First-principles data

At the MACE-MPA-0 (machine-learned potential) level, CoPdNi (space group P3m1) shows a K_0 of 188 GPa.
According to PBE, a neutral Ga-on-Al antisite defect in Sc2GaAlO6 (space group R3) (cell size N_atoms = 40) has a computed largest gap near E_F of 4.425 eV and a computed ε(lowest unoccupied) − ε(highest occupied) of 4.425 eV.
According to r2SCAN+rVV10, substitutional Br on the Se site (next to 2 Sn and 1 V) in VSnSe4 (space group P2/m) (25% Br substitution) (remark: doubtful: it relaxed to a cell whose proportions differ from the given one's by over 8%) has a density of states within about 0.4 eV of the Fermi energy of 0.256 states/eV per atom, a DOS spin polarization near E_F of 70.88 %, a net μ_spin per cell of 1.996 μ_B and a maximum local spin moment of 1.874 μ_B.
At the PBEsol level, the (11-20) facet of YTeF (space group R-3m) (4.1 Å thick) shows a computed electronic band gap of 1.9 eV.
According to LDA, the (11-20) facet of MnZnSe2 (space group P3m1) (8.1 Å thick) has an electron affinity of 4.4 eV.
At the rVV10 level, the (0 1 0) facet of ordered Si0.5Ge0.5 (space group Pmm2) (H-terminated 21.8 Å slab) shows an ionisation energy of 4.6 eV.
At the PW91 level, the (110) surface of Ti2CN (space group P4/mmm) (8.6 Å film) shows an electron work function of 3.5 eV.
At the rev-vdW-DF2 level, WMo2 (space group Fmmm) shows a density of states within about 0.2 eV of the Fermi energy of 0.595 states/eV per atom and an average band velocity magnitude at E_F of 7.207 10⁵ m/s.
At the PBE+D3(BJ) level, WMoSe2Te2 (space group Pm) shows a computed smallest valence-to-conduction band gap at the same k-point of 1.115 eV.
According to LDA, the (11-20) facet of 2H-silicon carbide (space group P6_3mc) (H-terminated 12.3 Å slab) (remark: doubtful: it includes the strain energy of another functional's geometry) has a surface formation energy with respect to the bulk and H2 molecules of -0.148 J/m2.
According to PBE, Tl3Cl2I (space group P-6m2) has an a-axis length of 4.585 Å, a c-axis length of 12.38 Å, a mass per unit volume of 5.975 g/cm^3, a mean distance to the closest neighbouring atom of 3.314 Å and a minimum nearest-neighbour distance of 3.269 Å.
According to LDA, Sn9Si (space group Cm) has a density of states within about 0.4 eV of the Fermi energy of 0.091 states/eV per atom.
According to PBE, Rb4PdPtC4 (space group C2/m) has an atomic volume of 27 Å3/atom.
Experiment gives HfO2 (phase not stated) an electron affinity of 2.5 eV. At the r²SCAN level, the (1 0 0) facet of anatase hafnium oxide (4.0 Å thick) shows an electron affinity of 2.6 eV.
According to PBEsol, the (10-10) surface of MnNbP2 (space group P-3m1) (8.5 Å film) has a γ_surf of 1.8 J/m2.
According to SevenNet-l3i5 (machine-learned potential), HfNbCN (space group P3m1) has an atomic volume of 12 Å3/atom.